Within PBEsol, RaI₄(100) (P1̄) (film 11.6 angstroms in thickness) is found to have an electron affinity of 4.06 eV.
Within HISS, Si₇C(100) (I4̄2m) (film 7.8 angstroms in thickness) is found to have an electron affinity of 4.74 eV.